Calculated properties

Q: What does HSE06 (relaxed in HSE06) give for interstitial chlorine in amorphous indium gallium zinc oxide (In:Ga:Zn = 1:3:2) (at a site where it rests at charge -1 as a chloride ion, with Cl bonded to Ga at 2.42 Å, In at 2.70 Å, Zn at 2.78 Å, Fermi level at the conduction band minimum, against ½Cl2) (remark: a learned potential made the glass; not checked against measurements; one site in one model)?
A: The E_f (q = -1) is -1.03 eV.

Q: What does rev-vdW-DF2 give for BC adsorbed on Ru(10-15) (remark: this method missed its lab check)?
A: The ΔE_form with BH3, CH4 and H2 gases as the energy reference is -0.71 eV.

Task: estimate the optB88-vdW//rev-vdW-DF2 result for the NiO(CH2CHCH2) adsorbate on Ni(111) (remark: the same calculation in rev-vdW-DF2 missed its lab check).
Answer: formation energy referenced to solid Ni and gas-phase CH4, H2O and H2 2.75 eV

Q: What does r2SCAN meta-GGA give for F on O's site in amorphous In-Ga oxide (In:Ga = 1:5) (mean over sites, Fermi level at the conduction band minimum, against ½F2 and ½O2) (remark: a learned potential made the glass; not checked against measurements)?
A: The E_f (q = +1) is -0.37 eV.

Task: estimate the r2SCAN+rVV10//rev-vdW-DF2 result for CHCC adsorbed on Mo(321) (remark: the same calculation in rev-vdW-DF2 missed its lab check).
Answer: ΔEf [CH4(g)/H2(g) reference] 2.59 eV

Task: estimate the HSE06 hybrid DFT result for Cl on O's site in amorphous In-Zn oxide (In:Zn = 5:1) (at an O site originally bonded to In at 2.10 Å, In at 2.11 Å, In at 2.15 Å, Fermi level at the conduction band minimum, against ½Cl2 and ½O2) (remark: a learned potential made the glass; not checked against measurements; one site in one model; may include the glass's own relaxation; includes a lasting rearrangement of the glass).
Answer: E_f (q = -1) 4.18 eV

Task: estimate the DD-PBE0 result for the N_O defect in a-In-Ga-Zn-O with a cation ratio of In:Ga:Zn = 3:1:1 (O site, original bond lengths 1.91 Å (Zn), 2.02 Å (In), 2.03 Å (In), Fermi energy at the CBM, relative to ½N2 and ½O2) (remark: a learned potential made the glass; not checked against measurements, and a related check on crystals missed; a single hole may be bound too weakly; one site in one model).
Answer: E_f (q = 0) 4.71 eV

Task: estimate the HSE06 hybrid DFT result for H interstitial in low-density amorphous InGaZnO4 (5.53 g/cm³) (averaged over 5 sites with the hydroxyl O coordinated by 1 Ga and 2 Zn, EF at the CBM, referenced to ½H2) (remark: a learned potential made the glass; not checked against measurements).
Answer: E_f (q = +1) -0.41 eV

Q: What does HSE06 hybrid DFT give for N-doped amorphous In-Ga-O (one N_O, In:Ga = 3:1) (arithmetic mean of 6 sites, each with 3 In and 1 Ga adjacent to the defect anion, EF at the CB edge, μ set by ½N2 and ½O2) (remark: a learned potential made the glass; not checked against measurements, and a related check on crystals missed)?
A: The E_f (q = -1) is 3.96 eV.

Q: What does HSE06 hybrid DFT give for near-interface oxygen vacancy in a-HfO2/a-InGaZnO4 (site with 1 Ga and 3 In neighbors in amorphous InGaZnO4, 4.1 Å away from interface 2, electron chemical potential at the a-InGaZnO4 VBM, with respect to O2 molecules) (remark: one site in one model; not checked against measurements)?
A: The E_f (q = +1) is 1.06 eV and the E_f (q = 0) is 3.59 eV.

Q: What does DD-PBE0 give for H interstitial in amorphous In-Zn-O (In:Zn = 2:1) (site-averaged, EF at the CBM, relative to ½H2) (remark: a learned potential made the glass; not checked against measurements)?
A: The E_f (q = +1) is -0.97 eV.

Q: What does rev-vdW-DF2 give for CH3N(CH2)CH3 on Al-terminated γ-TiAl(110) (remark: this method missed its lab check)?
A: The ΔE_form with CH4, NH3 and H2 gases as the energy reference is 2.16 eV.

Task: estimate the HSE06 hybrid DFT result for interstitial O in amorphous In-Zn oxide (In:Zn = 1:1) (at a site where it rests at charge 0 as a peroxide ion, with O bonded to Zn at 1.99 Å, Zn at 2.16 Å, In at 2.21 Å, and O bonded to Zn at 2.12 Å, Zn at 2.19 Å, In at 2.30 Å, Fermi level at the conduction band minimum, against ½O2) (remark: a learned potential made the glass; not checked against measurements, and a related check on crystals missed; one site in one model).
Answer: E_f (q = 0) 0.92 eV and E_f (q = -2) -0.15 eV

Q: What does HISS give for interstitial carbon close to the interface of SiO2 with the (11-20) face of 4H-SiC (4.7 Å into the amorphous SiO2 from interface 1, bonded to 2 O + 1 Si at charge +2, bonded to 1 O + 2 Si at charge -2, Fermi level at the VBM of 4H-SiC, against graphite) (remark: one site in one model; includes a wider rearrangement of the stack; the defect moves or rebonds away from this site; not converged with the cell's size; not checked against measurements)?
A: The E_f (q = +1) is 3.76 eV.

Q: What does r2SCAN+rVV10//rev-vdW-DF2 give for CHCO adsorbed on Rh(111) already carrying 6.0 O adatoms per square nanometre (lateral cell area: 1.01 nm²) (remark: the same calculation in rev-vdW-DF2 missed its lab check on clean surfaces; the slab's lower magnetic state isn't used)?
A: The ΔE_form with CH4, H2O and H2 gases as the energy reference is 3.24 eV and the adsorption energy relative to that on the clean surface (positive = destabilized) is 0.53 eV.

Task: estimate the rev-vdW-DF2 result for Mo(NH2)Cp adsorbed on Mo/N-terminated β-Mo2N(001) (remark: this method missed its lab check).
Answer: formation energy referenced to solid Mo and gas-phase CH4, NH3 and H2 3.55 eV